## La3LuS4 (space group Pm-3m)
PBEsol results
cell volume per atom: 23.2 Å³ per atom